{"formula": "Ge2 S1 Se1", "sg": "P21/m", "xc": "vdW-DF3-opt2", "net magnetic moment [μB per atom]": 0.00}